First-principles data

According to DFT-LDA, AlAuSc (space group P-62m) (on the lattice of ScAuIn) has a density of states within about 0.2 eV of the Fermi level of 0.364 states/eV per atom.

At the r2SCAN+D3(BJ) level, C6H2B2Cl2Se4 (space group P-1) shows a lattice constant a of 4.107 Å, a lattice constant b of 7.288 Å, a lattice constant c of 10.41 Å, a density of 2.620 g/cm³, a mean distance to the nearest neighbour of 1.528 Å and a shortest distance from Se to its first shell of neighbours of 1.895 Å.

According to PET-OMat-S (machine-learned potential), AlCu₂Nb (space group P4/mmm) has a lowest optical phonon at the zone centre (negative if imaginary) of 148.8 cm⁻¹.

According to SevenNet-l3i5 (machine-learned potential), B4P3As (space group Amm2) has an elastic Debye temperature of 613.8 K.

According to MS2, Cd6S2SeTe3 (space group Cm) (+2% biaxial strain in the (001) plane, other dimensions held) has a mean electron mass of 0.09 electron masses.

According to HSE, GaSiP (space group R3m) has a volume of 20.3 Å³ per atom.

At the HSE level, Ca6SSe3Te2 (space group C2/m) shows a calculated smallest direct gap of 2.707 eV.

According to GGA-PBEsol, C15 Co₂Zr (space group Fd-3m) has a lowest optical phonon at the zone centre (negative if imaginary) of 105.4 cm⁻¹.